Calculations on melt-quenched amorphous Si44H35N21 (ρ = 2.354 g/cm³) with r2SCAN+rVV10 (remark: a learned potential made the glass) yield a Young's modulus of 113.525 GPa, a mean bond length of 1.965 Å, a formation energy of -0.286 eV/atom and a pressure of 5.509 GPa.
Calculations on melt-quenched amorphous Si55N22O6H17 (at.%, ρ = 2.617 g/cm³) with r2SCAN+rVV10 (remark: a learned potential made the glass) yield a Young's modulus of 143.905 GPa, a mean bond length of 1.992 Å, a formation energy of -0.506 eV/atom and a pressure of 5.570 GPa.
Calculations on amorphous Si59H29C12 at 2.250 g/cm³ with r2SCAN+rVV10 (remark: a learned potential made the glass) yield a Young's modulus of 97.361 GPa, a mean coordination of 4.013, a mean bond length of 2.241 Å, a formation energy of 0.182 eV/atom and a pressure of 4.551 GPa.
Calculations on amorphous B66Si16H9N9 at 2.393 g/cm³ with r2SCAN+rVV10 (remark: a learned potential made the glass) yield a Young's modulus of 230.714 GPa, a mean coordination of 5.128, a mean bond length of 1.830 Å, a formation energy of 0.056 eV/atom and a pressure of 0.298 GPa.
Calculations on melt-quenched amorphous Si83N17 (ρ = 2.247 g/cm³) with r2SCAN+rVV10 (remark: a learned potential made the glass) yield a Young's modulus of 118.438 GPa, a mean coordination of 3.764, a mean bond length of 2.227 Å, a formation energy of -0.033 eV/atom and a pressure of -4.454 GPa.
With r2SCAN+rVV10, we obtain for melt-quenched amorphous B43H30N27 (ρ = 2.489 g/cm³) (remark: a learned potential made the glass) a Young's modulus of 338.992 GPa, a mean coordination of 4.194, a mean bond length of 1.600 Å, a formation energy of -0.419 eV/atom and a pressure of 15.811 GPa.
With r2SCAN+rVV10, we obtain for amorphous Si53C47 at 2.259 g/cm³ (remark: a learned potential made the glass) a Young's modulus of 165.130 GPa, a mean bond length of 1.958 Å, a formation energy of 0.373 eV/atom and a pressure of -9.712 GPa.
With r2SCAN+rVV10, we obtain for amorphous C67Si22H11 at 2.117 g/cm³ (remark: a learned potential made the glass) a Young's modulus of 152.003 GPa, a mean coordination of 3.336, a mean bond length of 1.706 Å, a formation energy of 0.427 eV/atom and a pressure of -1.363 GPa.
With r2SCAN+rVV10, we obtain for melt-quenched amorphous Si74H21C5 (ρ = 2.117 g/cm³) (remark: a learned potential made the glass) a Young's modulus of 91.330 GPa, a mean coordination of 3.974, a mean bond length of 2.330 Å, a formation energy of 0.196 eV/atom and a pressure of 0.697 GPa.
With r2SCAN+rVV10, we obtain for melt-quenched amorphous Si93H7 (ρ = 2.303 g/cm³) (remark: a learned potential made the glass) a Young's modulus of 111.465 GPa, a mean bond length of 2.351 Å, a formation energy of 0.255 eV/atom and a pressure of 1.191 GPa.
Calculations on melt-quenched amorphous Si70N18B12 (ρ = 2.525 g/cm³) with r2SCAN+rVV10 (remark: a learned potential made the glass) yield a Young's modulus of 137.959 GPa, a mean bond length of 2.115 Å, a formation energy of -0.064 eV/atom and a pressure of 1.565 GPa.
With r2SCAN+rVV10, we obtain for melt-quenched amorphous B40C20H40 (ρ = 1.297 g/cm³) (remark: a learned potential made the glass) a Young's modulus of 50.823 GPa, a mean coordination of 4.712, a mean bond length of 1.704 Å, a formation energy of 0.043 eV/atom and a pressure of -1.085 GPa.